[PBEsol] La2AsSe (space group I41/amd), (001) surface, 6.1 Å film (remark: doubtful): work function Φ = 2.88 eV
[HLE16] Na2Ga2GeSe6 (space group Fdd2), In_{Ge} defect, 1 in 4: largest local spin magnetic moment μ_spin = 0.131 μB
[Hartree-Fock] chalcopyrite CdSnAs2 (space group I-42d), Ru substituting for Cd, 1 in 8 (remark: doubtful): total spin moment per cell = 0.000 μB, largest local spin magnetic moment μ_spin = 0.000 μB
[r²SCAN] MgFe6Ge6 (space group P6/mmm), (10-11) face, 11.3 Å film: calculated VBM–CBM gap = 0.00 eV
[r²SCAN+rVV10] Mg3Pd2Ag3 (space group P-62m): density of states N(E) averaged over approximately E_F ± 0.4 eV = 0.306 states/eV per atom
[r²SCAN] ZnHgS2 (space group Pmc2_1): hole effective mass (harmonic mean over directions) = 0.308 m_0, energy relative to the composition-weighted average of ZnS and HgS in their P63mc forms = 12.34 meV per atom
[M08-SO] Zn3Cd5SeTe7 (space group Pmm2) (remark: doubtful): optical constant k at λ = 589 nm = 0.000, n(193 nm) = 3.192, optical constant k at λ = 193 nm = 2.409
[PBEsol] SrGeOSe2 (space group P2_12_12_1): mean atomic volume = 24.1 Å³ per atom
[PBEsol] Pd2PtSn2 (space group Cmc2_1), (100) face, 4.3 Å film: density of states N(E) averaged over approximately E_F ± 0.2 eV = 0.625 states/eV per atom
[r²SCAN+SOC] Rh3In (space group I4/mmm): mean atomic volume = 15.1 Å³ per atom
[PBEsol] NaLiB2C2 (space group Pmm2): mean atomic volume = 8.7 Å³ per atom
[TASK] Ba2OFAt (space group C2/m), La_{Ba} defect (5-fold site), 1 in 12 (remark: doubtful: the result may have an error that comes from the set-up or the analysis): largest local spin magnetic moment μ_spin = 0.128 μB
[PBEsol] CdHgS2 (space group R-3m): mean atomic volume = 25.9 Å³ per atom
[PBEsol] Al12Si (space group Im-3), (001) surface, 7.6 Å film: γ_surf = 0.99 J m-2
[r²SCAN+SOC] RhAg7 (space group Fm-3m): density of states N(E) averaged over approximately E_F ± 0.4 eV = 0.407 states/eV per atom
[PBEsol] MoPAs (space group C2/m): bulk modulus B_0 = 178 GPa
[r²SCAN] MgMoN2 (space group P63/mmc), Ni substituting for Mo, 1 in 8: lattice parameter along the a axis = 2.935 Å, lattice constant c = 10.46 Å, average nearest-neighbor distance at the 6-coordinate dopant site = 2.161 Å, atomic volume change ΔΩ/Ω_0 = 0.305 %
[PBEsol] CaZn (space group Pm-3m): density of states N(E) averaged over approximately E_F ± 0.2 eV = 0.662 states/eV per atom, average Fermi velocity = 6.169 10⁵ m/s
[PET-OMat-S (machine-learned potential)] Hg8N4ICl3 (space group P-3m1): Debye temperature derived from elastic moduli = 150.8 K
[PBEsol] Co5Ir7 (space group Cmmm): density of states N(E) averaged over approximately E_F ± 0.4 eV = 1.282 states/eV per atom, degree of spin polarisation around E_F = -5.33 %, VRH shear modulus G = 185.2 GPa, E_VRH = 462.5 GPa, maximum phonon frequency at Γ (simulation cell) = 249.6 cm^-1, largest local spin magnetic moment μ_spin = 1.290 μB
[HSE06] BaCu2Sb2Se6 (space group P-1), (010) face, 13.6 Å film: γ_surf = 0.06 J m-2
[mBEEF] Pd3Ag8 (space group C2/m), (100) face, 8.6 Å film: density of states N(E) averaged over approximately E_F ± 0.2 eV = 0.245 states/eV per atom
[HSE06] Ca3PtAl3Sn2 (space group P-62m), (10-10) surface, 18.8 Å film: density of states N(E) averaged over approximately E_F ± 0.2 eV = 0.362 states/eV per atom
[LDA] Mg8SiSn3 (space group Pm-3m), (111) face, 11.5 Å film: EA = 3.30 eV